Calculated properties

r²SCAN+rVV10 run on tetragonal (P42/nmc) HfO2 with Zr on 75% of the cation sites, with the dopants filling adjacent cation planes in turn, normal to the polar phase's a axis, stress-free, Zr24Hf8O64 cell finished: Zr effective coordination number = 6.7, mean bond length at Zr sites = 2.154 Å, Hf effective coordination number = 6.7, mean bond length at Hf sites = 2.146 Å, O effective coordination number = 3.3, mean bond length at O sites = 2.152 Å
r²SCAN+rVV10 run on ZrO2 with the tetragonal P42/nmc structure, lattice-matched to the polar phase's (111) plane under +1% biaxial strain, in its own preferred orientation by energy finished: Zr effective coordination number = 6.5, mean bond length at Zr sites = 2.153 Å, O effective coordination number = 3.2, mean bond length at O sites = 2.153 Å
r²SCAN+rVV10 run on polar o-phase HfO2 with Zr replacing 25% of the cations plane by plane, in adjacent cation planes normal to its a axis, Hf24Zr8O64 supercell, cell shape and volume relaxed to zero stress finished: Zr effective coordination number = 6.8, mean bond length at Zr sites = 2.145 Å, Hf effective coordination number = 6.8, mean bond length at Hf sites = 2.133 Å, O effective coordination number = 3.4, mean bond length at O sites = 2.134 Å